First-principles data

(101) Zr2Ni surface (I4/mcm), 6.0 Å film / EAM (force field) / surface energy γ 1.90 J/m^2
(11-20) CdZnS2 surface (P3m1), 3.9 Å film / DFT (PBE) / theoretical bandgap energy 2.68 eV
(010) Ga2AlAs3 surface (Imm2), 12.1 Å film / DFT (PBEsol) / theoretical minimum vertical band gap 1.303 eV
(110) Ti2PtZn surface (P4mm), 9.1 Å film / DFT (PBE) / DOS within ~0.2 eV of EF 0.820 states/eV per atom